DFT results

crystal, system, method, remark, "ω_harm of the guest (highest mode, fixed host) [cm-1]", 2nd highest harmonic frequency from the guest-only partial Hessian [cm-1], 3rd highest harmonic normal-mode frequency of the gas species with the glass network fixed [cm-1], 4th highest harmonic frequency of the guest (host atoms fixed) [cm-1], 5th highest harmonic frequency of the guest (host atoms fixed) [cm-1], 6th highest harmonic frequency of the guest (host atoms fixed) [cm-1]
densified vitreous SiO2, "one triplet O2 molecule, at rest in the lowest-energy site of one cell, centered 2.96 Å from the nearest atom of the pristine glass, shortest O–O contact 2.88 Å", r²SCAN+rVV10, the glass is a bond-switching model; the search can miss sites where the gas takes an electron or reacts, 1640, 120, 100, 90, 70, 60